Calculations on B$_\text{i}$ diffusion in AlCTa$_2$ (P6$_3$/mmc, No. 194) (resting configuration: B substituting for C, displaced C atom pushed off its site, minimum-diffusivity direction [001]) with r²SCAN + harmonic transition-state theory (remark: not checked against measurements; the lowest interstitial has a host atom off its site, which may take a high barrier to reach; in the undisturbed crystal it would dissolve less, bind to vacancies more strongly and perhaps move faster; most of the impurity would be trapped at vacancies, so a measured diffusivity would be lower; reaching this path from the most stable site may cost more) yield a log₁₀[D(100 °C)/(m² s⁻¹)] of -66.8, a log₁₀[D(400 °C)/(m² s⁻¹)] of -39.6, a log₁₀[D(800 °C)/(m² s⁻¹)] of -27.0, an activation energy for diffusion from the Arrhenius slope at 400 °C of 4.52 eV and a log10 of the diffusion pre-exponential factor D$_0$ (m²/s) at 400 °C of -5.8.
With r²SCAN + harmonic transition-state theory, we obtain for He migration by the interstitial mechanism in Ta2N (P-31m) (in the fastest direction, within the (001) plane) (remark: not checked against measurements; most of the impurity would be trapped at vacancies, so a measured diffusivity would be lower; reaching this path from the most stable site may cost more) a log₁₀[D(100 °C)/(m² s⁻¹)] of -10.2, a log₁₀[D(400 °C)/(m² s⁻¹)] of -8.5, a log₁₀[D(800 °C)/(m² s⁻¹)] of -7.9, an activation energy for diffusion from the Arrhenius slope at 400 °C of 0.25 eV and a log10 of the diffusion pre-exponential factor D$_0$ (m²/s) at 400 °C of -6.7.
With r²SCAN+rVV10 + harmonic transition-state theory on rescaled r²SCAN geometries and vibrations, we obtain for Cl$_\text{i}$ diffusion in MoP (P$\bar{6}$m2, No. 187) (migration through the P site with Cl kicking out its occupant, direction of minimum diffusivity, (001) in-plane) (remark: not checked against measurements; the small cell strains the saddle, raising its energy; one saddle of the network is mostly a move of host atoms, with an assumed prefactor; most of the impurity would be trapped at vacancies, so a measured diffusivity would be lower; reaching this path from the most stable site may cost more) a log₁₀[D(100 °C)/(m² s⁻¹)] of -43.0, a log₁₀[D(400 °C)/(m² s⁻¹)] of -26.4, a log₁₀[D(800 °C)/(m² s⁻¹)] of -18.7, an activation energy for diffusion from the Arrhenius slope at 400 °C of 2.76 eV and a log10 of the diffusion pre-exponential factor D$_0$ (m²/s) at 400 °C of -5.7.
Calculations on F$_\text{i}$ diffusion in N$_3$Ta$_4$ (I4/mmm, No. 139) (fastest direction, approximately isotropic, F kicking N out of its site) with PBEsol + harmonic transition-state theory on rescaled r²SCAN geometries and vibrations (remark: not checked against measurements) yield a log₁₀[D(100 °C)/(m² s⁻¹)] of -44.6, a log₁₀[D(400 °C)/(m² s⁻¹)] of -27.5, a log₁₀[D(800 °C)/(m² s⁻¹)] of -19.7, an activation energy for diffusion from the Arrhenius slope at 400 °C of 2.83 eV and a log10 of the diffusion pre-exponential factor D$_0$ (m²/s) at 400 °C of -6.4.
With PBEsol + harmonic transition-state theory on rescaled r²SCAN geometries and vibrations, we obtain for Cl$_\text{i}$ diffusion in AlCV$_2$ (P6$_3$/mmc, No. 194) (along the fastest diffusion direction, in the (001) plane) (remark: not checked against measurements; one saddle of the network is mostly a move of host atoms, with an assumed prefactor; most of the impurity would be trapped at vacancies, so a measured diffusivity would be lower) a log₁₀[D(100 °C)/(m² s⁻¹)] of -28.2, a log₁₀[D(400 °C)/(m² s⁻¹)] of -18.4, a log₁₀[D(800 °C)/(m² s⁻¹)] of -13.8, an activation energy for diffusion from the Arrhenius slope at 400 °C of 1.64 eV and a log10 of the diffusion pre-exponential factor D$_0$ (m²/s) at 400 °C of -6.1.
Calculations on Ar migration by the interstitial mechanism in TiAl (P4/mmm) (in the slowest direction, along [001]) with r²SCAN + harmonic transition-state theory (remark: not checked against measurements; run without spin, though r2SCAN would give the crystal moments; most of the impurity would be trapped at vacancies, so a measured diffusivity would be lower; reaching this path from the most stable site may cost more) yield a log₁₀[D(100 °C)/(m² s⁻¹)] of -23.3, a log₁₀[D(400 °C)/(m² s⁻¹)] of -15.4, a log₁₀[D(800 °C)/(m² s⁻¹)] of -11.8, an activation energy for diffusion from the Arrhenius slope at 400 °C of 1.31 eV and a log10 of the diffusion pre-exponential factor D$_0$ (m²/s) at 400 °C of -5.6.
Calculations on F$_\text{i}$ diffusion in CZr (Fm$\bar{3}$m, No. 225) (host C pushed off its site and replaced by F in the relaxed initial state) with r²SCAN + harmonic transition-state theory (remark: not checked against measurements; most of the impurity would be trapped at vacancies, so a measured diffusivity would be lower; reaching this path from the most stable site may cost more) yield a log₁₀[D(100 °C)/(m² s⁻¹)] of -51.4, a log₁₀[D(400 °C)/(m² s⁻¹)] of -31.9, a log₁₀[D(800 °C)/(m² s⁻¹)] of -22.9, an activation energy for diffusion from the Arrhenius slope at 400 °C of 3.23 eV and a log10 of the diffusion pre-exponential factor D$_0$ (m²/s) at 400 °C of -7.7.
With PBEsol + harmonic transition-state theory on rescaled r²SCAN geometries and vibrations, we obtain for S$_\text{i}$ diffusion in Pt (Fm$\bar{3}$m, No. 225) (remark: not checked against measurements; run without spin, though r2SCAN would give the crystal moments; the small cell strains the interstitial, raising its energy; the small cell strains the saddle, raising its energy; most of the impurity would be trapped at vacancies, so a measured diffusivity would be lower) a log₁₀[D(100 °C)/(m² s⁻¹)] of -18.4, a log₁₀[D(400 °C)/(m² s⁻¹)] of -13.1, a log₁₀[D(800 °C)/(m² s⁻¹)] of -10.7, an activation energy for diffusion from the Arrhenius slope at 400 °C of 0.88 eV and a log10 of the diffusion pre-exponential factor D$_0$ (m²/s) at 400 °C of -6.5.
With RPBE + harmonic transition-state theory on rescaled r²SCAN geometries and vibrations, we obtain for Ar$_\text{i}$ diffusion in SiTi (Pnma, No. 62) (direction of minimum diffusion coefficient: [001]) (remark: not checked against measurements; the small cell strains the interstitial, raising its energy; the small cell strains the saddle, raising its energy; the barrier for three-dimensional diffusion is at rougher settings; one hop wasn't confirmed by a DFT saddle, so a barrier may be higher; most of the impurity would be trapped at vacancies, so a measured diffusivity would be lower) a log₁₀[D(100 °C)/(m² s⁻¹)] of -32.8, a log₁₀[D(400 °C)/(m² s⁻¹)] of -21.1, a log₁₀[D(800 °C)/(m² s⁻¹)] of -15.7, an activation energy for diffusion from the Arrhenius slope at 400 °C of 1.95 eV and a log10 of the diffusion pre-exponential factor D$_0$ (m²/s) at 400 °C of -6.5.
Calculations on S migration by the interstitial mechanism in Ti5Si3 (P63/mcm) (in the slowest direction, within the (001) plane) with r²SCAN + harmonic transition-state theory (remark: not checked against measurements; a lower path may have been missed) yield a log₁₀[D(100 °C)/(m² s⁻¹)] of -89.3, a log₁₀[D(400 °C)/(m² s⁻¹)] of -51.6, a log₁₀[D(800 °C)/(m² s⁻¹)] of -34.1, an activation energy for diffusion from the Arrhenius slope at 400 °C of 6.26 eV and a log10 of the diffusion pre-exponential factor D$_0$ (m²/s) at 400 °C of -4.7.
Calculations on C$_\text{i}$ diffusion in RuTi (Pm$\bar{3}$m, No. 221) with RPBE + harmonic transition-state theory on rescaled r²SCAN geometries and vibrations (remark: not checked against measurements) yield a log₁₀[D(100 °C)/(m² s⁻¹)] of -29.4, a log₁₀[D(400 °C)/(m² s⁻¹)] of -19.2, a log₁₀[D(800 °C)/(m² s⁻¹)] of -14.4, an activation energy for diffusion from the Arrhenius slope at 400 °C of 1.71 eV and a log10 of the diffusion pre-exponential factor D$_0$ (m²/s) at 400 °C of -6.4.
With PBEsol + harmonic transition-state theory on rescaled r²SCAN geometries and vibrations, we obtain for C$_\text{i}$ diffusion in NiSi (Pnma, No. 62) (in the direction of most rapid transport, [100]) (remark: not checked against measurements; one hop wasn't confirmed by a DFT saddle, so a barrier may be higher; reaching this path from the most stable site may cost more) a log₁₀[D(100 °C)/(m² s⁻¹)] of -18.6, a log₁₀[D(400 °C)/(m² s⁻¹)] of -13.1, a log₁₀[D(800 °C)/(m² s⁻¹)] of -10.6, an activation energy for diffusion from the Arrhenius slope at 400 °C of 0.90 eV and a log10 of the diffusion pre-exponential factor D$_0$ (m²/s) at 400 °C of -6.4.
Calculations on a single Cl atom inserted into amorphous Ti$_{35}$Al$_{15}$N$_{50}$ (averaged over structural models, excluding tunneling) with r²SCAN + harmonic transition-state theory (remark: not checked against measurements; the glass itself settled at a site, which makes this unsure; the glass itself settled at a saddle, which makes this unsure; a cell of the glass isn't fully settled; the settled glass's own saddles weren't calculated, which makes the barrier unsure; a most stable site has a host atom moved to another place, and a lower one may have been missed; one hop may have a higher saddle; an unconverged hop may be higher; leaves out a cell with no converged saddle; for H in metallic glasses such barriers are mostly above the measured ones; a learned potential made the glass; may be off by several orders of magnitude) yield a diffusion coefficient at 25 °C as log₁₀(D/(m²/s)) of -76.9, a diffusion coefficient at 100 °C as log₁₀(D/(m²/s)) of -62.8 and a diffusion coefficient at 400 °C as log₁₀(D/(m²/s)) of -37.9.